* ZnHgSSe in Pmm2, +3% biaxial strain in the (001) plane: r2SCAN energy relative to the unstrained cell 7.691 meV/atom, mean in-plane stress, positive in tension 1.684 GPa